With PBE0@PBE, we obtain for Cd₂BeS₂Se (space group #156) a calculated smallest direct gap of 2.568 eV.
With PBE+D3(BJ), we obtain for rock-salt InSe a density of states within about 0.2 eV of the Fermi level of 0.493 states/eV per atom, a mean Fermi velocity of 8.489 10⁵ m/s, a shear modulus (Hill average) of 14.50 GPa, a Young's modulus (Hill average) of 40.08 GPa and an energy relative to the P-6m2 structure of 23.89 meV/atom.
Experimentally, Ga0.5In0.5P (alloy, F-43m) at ambient pressure has a band gap of 1.85 eV (direct). With GW (G0W0 from PBE), we obtain for InGaP2 (space group P3m1) (at 6 GPa) a calculated band gap of 1.76 eV.
With PBE+D3(BJ), we obtain for InCuH₂O₂ (space group #115) (at a pressure of 2 GPa) (remark: doubtful) a density of states within about 0.2 eV of the Fermi level of 0.094 states/eV per atom.